compound; symmetry; case; functional; result
ordered In0.75Al0.25P; Pmm2; -; GGA-PBEsol; "lowest optical phonon at the zone centre (negative if imaginary) 62.37 cm⁻¹; mean lattice thermal conductivity at 300 K 27.10 W/(m K); mean lattice thermal conductivity at 300 K with a single isotope of each element 27.19 W/(m K)"
wurtzite GaAs; P63mc; +3% biaxial strain in the (11-20) plane, other dimensions held; GFN1-xTB (tight binding); lowest optical phonon at the zone centre (negative if imaginary) 51.72 cm⁻¹